DFT results

[SG4] NbSiAs (space group P4/nmm), -3% biaxial strain in the (110) plane, other dimensions held: electronic density of states near the Fermi level (within about 0.2 eV) = 0.182 states/eV per atom, E_strain = 45.01 meV/atom, average in-plane stress (tensile positive) = -16.15 GPa
[DFT-HSE06] NbPd2 (space group I4/mmm, #139): electronic density of states near the Fermi level (within about 0.2 eV) = 0.400 states/eV per atom, average electron speed at the Fermi level = 5.224 10⁵ m/s
[r2SCAN+rVV10] TaW4 (space group R-3m, #166): electronic density of states near the Fermi level (within about 0.2 eV) = 0.360 states/eV per atom
[DFT (LDA)] Ti6C (space group P-31m, #162): electronic density of states near the Fermi level (within about 0.2 eV) = 0.979 states/eV per atom
[SG4] ZnTiTa (space group P4/nmm, #129): electronic density of states near the Fermi level (within about 0.2 eV) = 0.749 states/eV per atom
[r2SCAN+D3(BJ)-ATM] SrCuSn (space group P63/mmc, #194), on the lattice of SrCuGe: electronic density of states near the Fermi level (within about 0.2 eV) = 0.604 states/eV per atom
[BLYP] Ti4AuC2Sb (space group P-6m2, #187): electronic density of states near the Fermi level (within about 0.2 eV) = 0.671 states/eV per atom
[BLYP] Ti3BC3 (space group P4/mmm): electronic density of states near the Fermi level (within about 0.2 eV) = 0.300 states/eV per atom
[DFT (LDA)] Nb6C3N (space group R3, #146): electronic density of states near the Fermi level (within about 0.2 eV) = 0.543 states/eV per atom
[vdW-DF-cx] NbMo2CrO6 (space group R3, #146), on the lattice of VMo2CrO6 (remark: doubtful): electronic density of states near the Fermi level (within about 0.2 eV) = 0.379 states/eV per atom, spin polarisation near the Fermi level = -11.19 %, maximum site-projected spin moment = 1.095 μ_B
[r2SCAN+D3(BJ)] hexagonal Sb2Te (space group P-3m1, #164): electronic density of states near the Fermi level (within about 0.2 eV) = 0.072 states/eV per atom
[PBEsol+SOC] Ti2PdRhZn2In2 (space group P-4m2, #115): electronic density of states near the Fermi level (within about 0.2 eV) = 0.330 states/eV per atom
[HSEsol] CoB (space group Pnma), -1.5% biaxial strain in the (010) plane: electronic density of states near the Fermi level (within about 0.2 eV) = 0.035 states/eV per atom, E_strain = 6.388 meV/atom, average in-plane stress (tensile positive) = -9.566 GPa
[DFT (LDA)] BaSrCu (space group I4mm, #107): electronic density of states near the Fermi level (within about 0.2 eV) = 0.957 states/eV per atom, average electron speed at the Fermi level = 3.506 10⁵ m/s
[LDA+SOC] SrLaPdIn (space group F-43m, #216): electronic density of states near the Fermi level (within about 0.2 eV) = 0.806 states/eV per atom, average electron speed at the Fermi level = 3.683 10⁵ m/s
[optB86b-vdW] Pt2NiRu5 (space group I4/mmm), on the lattice of Co2NiRu5: electronic density of states near the Fermi level (within about 0.2 eV) = 1.179 states/eV per atom